Within r2SCAN+rVV10, RuV2Cl6 (R-3) is found to have a ΔHf of -1.38 eV per atom.
Within PBE, PbZrF6 (Fm-3m) is found to have a ΔHf of -3.25 eV per atom.
MnAsS (Pmn21) was studied in PBE, where its ΔHf equals -0.40 eV per atom.
Within r²SCAN, calcite-type AlBO3 is found to have a ΔHf of -2.96 eV per atom.
Within r2SCAN+rVV10, RbLu2ScO5 (C2/m) is found to have a ΔHf of -3.46 eV per atom.
Within r2SCAN+U, Li3CrF6 (P-31m) is found to have a ΔHf of -3.06 eV per atom.
Al2SbAsTe6 (Pm) was studied in r2SCAN+D3, where its ΔHf equals -0.24 eV per atom.
Within r²SCAN, Sr6NiZn3 (Immm) is found to have a ΔHf of -0.07 eV per atom.